Simulation summary

r²SCAN predicts that a (001) slab of Ca5MgMn11BeP12 [P1] (remark: may be polar) has a surface energy of 1.49 J/m2. r²SCAN gives HfW2O8 [P213] a bulk modulus of 102 GPa. In the lab, HfW2O8 (P213) shows a bulk modulus of 69 GPa (α, 298 K). r2SCAN+rVV10 gives Na5Al32Ge4 [P-4m2] a bulk modulus of 56 GPa. r²SCAN predicts that SiBAsO6 [C2] has a volume of 12.3 Å³/atom. r²SCAN gives a (001) slab of ThRu2Ge2 [I4/mmm] a work function of 2.84 eV. r²SCAN predicts that KZnAs [P63/mmc] has a density of 3.79 g/cm³, an energy above competing phases of -103 meV/atom and a cohesive energy of 2.34 eV/atom. r2SCAN+D4 gives Sb(TeO3)Cl [Pnma] a magnetic moment of 0.00 μB/atom. r²SCAN gives SrLaMgSbO6 [Pc] a shear modulus of 81 GPa and a Young's modulus of 203 GPa.